We ran rev-vdW-DF2 on CH3C(CH2)CH3 on the Al-terminated (100) surface of NiAl and found that its shortest bond from adsorbate C to surface Al is 2.02 Å and its longest C-C bond length within the adsorbate is 1.56 Å.